{"compound": "NaLaTi2O6", "space_group": "P4/mmm", "method": "GGA-PBE", "remark": "doubtful", "directionally averaged hole effective mass (harmonic mean) [mₑ]": 1.268}
{"compound": "B4 magnesia", "system": "with the lattice vectors of ZnO", "method": "GGA-PBEsol", "directionally averaged hole effective mass (harmonic mean) [mₑ]": 1.043}
{"compound": "ordered ZnS0.5Te0.5", "space_group": "P3m1", "system": "strained +3.38% in shear between [1-100] and [11-20]", "method": "RPBE+D3", "directionally averaged hole effective mass (harmonic mean) [mₑ]": 0.251}
{"compound": "Li2SrNb2O7", "space_group": "Cmcm", "method": "GGA-PBEsol", "directionally averaged hole effective mass (harmonic mean) [mₑ]": 2.451}
{"compound": "OsSbS", "space_group": "P21/c", "system": "+1.5% [100] uniaxial strain", "method": "GGA-PBEsol", "directionally averaged hole effective mass (harmonic mean) [mₑ]": 0.557, "elastic strain energy [meV per atom]": 3.104, "σ_uniaxial (tensile > 0) [GPa]": 3.631}
{"compound": "Mg4HfSiO8", "space_group": "C2/m", "system": "pressure: 12 GPa", "method": "GGA-PBE", "remark": "doubtful", "directionally averaged hole effective mass (harmonic mean) [mₑ]": 3.423}
{"compound": "GeSiS2Se2", "space_group": "C2", "method": "mBJ", "remark": "doubtful", "directionally averaged hole effective mass (harmonic mean) [mₑ]": 0.835}
{"compound": "GaAl4Sb5", "space_group": "R3m", "system": "+1.5% biaxial strain in the (0001) plane, other dimensions held", "method": "DFT-LDA", "directionally averaged hole effective mass (harmonic mean) [mₑ]": 0.134, "elastic strain energy [meV per atom]": 5.399, "average of the two in-plane principal stresses (tension taken as positive) [GPa]": 1.967}
{"compound": "Al3PAs2", "space_group": "P3m1", "method": "GGA-PBE", "directionally averaged hole effective mass (harmonic mean) [mₑ]": 0.265, "GH [GPa]": 41.89, "modulus of elasticity (Hill average) [GPa]": 105.3, "C11 [GPa]": 135.6, "C12 [GPa]": 44.50}
{"compound": "GeSi11", "space_group": "C2", "system": "+0.75% shear strain between [100] and [010]", "method": "GFN1-xTB (tight binding)", "directionally averaged hole effective mass (harmonic mean) [mₑ]": 0.295, "elastic strain energy [meV per atom]": 0.218, "σ_shear [GPa]": 0.422}
{"compound": "CaZn6O7", "space_group": "Imm2", "method": "DFT-LDA", "directionally averaged hole effective mass (harmonic mean) [mₑ]": 1.614}
{"compound": "Pb4ZnS2Te3", "space_group": "Cm", "method": "SCAN", "directionally averaged hole effective mass (harmonic mean) [mₑ]": 0.826}